Calculated properties

Ba3YIn2O4 (space group P-42m) by r2SCAN -> average volume per atom 23.0 Å3/atom